We ran RPBE on r2SCAN geometries on the recoil ejection of SO from the surface of 1L MoS₂ + 8.6 O nm⁻² (outward momentum normal to the surface imparted to the entire SO moiety, attached via 2 S–O bonds with its S lying 3.25 Å beneath the topmost atom, 1.40 nm² simulation cell, 0 K) (remark: not checked against measurements) and found that its rigid separation energy of neutral SO from the surface (no atoms relaxed) is 3.36 eV.